Calculated properties

transition-state theory on r²SCAN+rVV10 (no better than guessing on published processes) gives the initial uptake of MoCl5 after the inhibitor butylphosphonic acid (100 Pa; a full layer wherever it stays) on Cu2O(100) model of Cu native oxide with 5.6 bridging OH nm⁻² compared with amorphous SiO2 with 4.1 OH nm⁻² (at 10 Pa precursor) (remark: this method missed its lab check on sticking probabilities; first steps on ideal surfaces, not a film's selectivity; one patch of a glass that a learned potential made; the slab has a lower form; this approach missed its lab check on selectivity; uptake on SiO2 is rough; uptake on oxidised Cu may be too low) a log10 of the uptake rate ratio, surface-oxidized Cu versus SiO2, 250 °C of -36.2, a log10 of the uptake rate ratio, surface-oxidized Cu versus SiO2, 400 °C of -27.9 and a log10 of the uptake rate ratio, surface-oxidized Cu versus SiO2, 550 °C of -22.7.